Formula	Symmetry	Case	Functional	Remark	Result
HfTiW4	F-43m	+1.5% shear strain between [001] and [110]	PET-OMat-S (machine-learned potential)	-	energy difference ΔE with respect to the unstrained lattice 1.364 meV/atom; shearing stress 1.608 GPa
In2ClBr	P4/mmm	-	DFT-LDA	-	atomic volume 26 Å3/atom
cubic perovskite CoO3Sr	-	-0.8% isotropic strain within the (001) plane	PET-OMat-S (machine-learned potential)	-	energy difference ΔE with respect to the unstrained lattice 0.619 meV/atom; average in-plane stress (σ_xx + σ_yy)/2 (tensile > 0) -1.017 GPa
Al7As6Sb	No. 119	-	DFT-LDA	doubtful	effective mass of electrons 0.44 m0
CoNi6Pt	No. 123	-	DFT (PBEsol)	-	near-Fermi-level density of states (DOS, window half-width ≈ 0.2 eV) 1.460 states/eV per atom; spin polarization near E_F -71.31 %; max. atomic spin moment m_s 1.768 μB
GeSb2Se4	-	sheet	r2SCAN+rVV10	doubtful	VBM depth below vacuum 5.8 eV
Zn2PBr	-	sheet, +0.75% uniaxial strain along a shortest lattice vector	PET-OMAD-S (machine-learned potential)	-	energy difference ΔE with respect to the unstrained lattice 0.218 meV/atom; σ_2D (uniaxial, tensile positive) 0.316 N/m
AlAsCd3Pt3	No. 25	-	r2SCAN+rVV10	doubtful: it includes the strain energy of another functional's geometry	E_form -0.4 eV per atom
Nb2S5	Pmmn	-	rev-vdW-DF2	-	orientationally averaged effective hole mass (harmonic average) 2.314 m0
BaPbZr2O6	Pmm2	-	MACE-MPA-0+D3(BJ) (machine-learned potential)	-	atomic volume 15 Å3/atom
GaIn4P5	No. 44	-	DFT (r2SCAN)	-	atomic volume 25 Å3/atom
CsMoO3	No. 221	-	DFT (PBEsol)	doubtful	near-Fermi-level density of states (DOS, window half-width ≈ 0.2 eV) 0.231 states/eV per atom
NbO4W	No. 14	4 GPa	DFT (PBEsol)	-	calculated E_g 0.0 eV
S2V	-	sheet	DFT (PBE)	-	cell parameter a 3.186 Å; average nearest-neighbor distance 2.370 Å; thickness between the outermost atoms 2.990 Å
Cd2GeO6Si	No. 146	-	RPBE	-	effective mass of electrons 0.25 m0
MoSi8Ta2W	No. 35	-3% biaxial strain in (100), no Poisson relaxation	revPBE	-	calculated E_g 0.0 eV